Calculated properties

monolayer Bi2Se3 on graphite by r2SCAN+rVV10 with HSE06 band edges (remark: this method failed a lab check: a barrier's change between two contacts, against spectra) -> φ$_{Bp}$ 1.52 eV
AuPt on amorphous HfSiO4 by r2SCAN with HSE06 band edges (remark: a learned potential made the glass; doubtful) -> φ$_{Bp}$ 3.44 eV
PtTa/Al$_2$O$_3$ by r2SCAN with HSE06 band edges (remark: a learned potential made the glass; doubtful) -> φ$_{Bp}$ 4.07 eV
amorphous TaTbO₄ in contact with 4H-SiC by r2SCAN with hybrid band edges (remark: a learned potential made the glass; 4f levels left out) -> valence band discontinuity (barrier for holes) 2.50 eV
AlTmO$_3$ on GaN by r2SCAN with hybrid band edges (remark: a learned potential made the glass; 4f levels left out) -> valence band discontinuity (barrier for holes) 1.32 eV
Al$_{0.7}$La$_{0.3}$O$_{1.5}$ on GaN by r2SCAN with hybrid band edges (remark: a learned potential made the glass) -> valence band discontinuity (barrier for holes) 0.891 eV
Sc$_{0.5}$Y$_{0.5}$O$_{1.09}$N$_{0.27}$ on 4H-SiC by r2SCAN with hybrid band edges (remark: a learned potential made the glass) -> valence band discontinuity (barrier for holes) 0.953 eV
face-centered cubic Au(110) contact on cubic CsPbBr$_3$(110), lattice match 2 by r2SCAN+rVV10 with HSE06 band edges (remark: this method failed a lab check: a barrier's change between two metals on one substrate) -> φ$_{Bp}$ 0.756 eV